First-principles data

tantalum tin sulfide (Ta2SnS6) in P-1, No. 2 by SG4 (remark: doubtful: it includes the strain energy of another functional's geometry) → ΔHf -0.7 eV atom⁻¹
CO2 in Pa-3, No. 205 by BEEF-vdW → ΔHf -1.4 eV atom⁻¹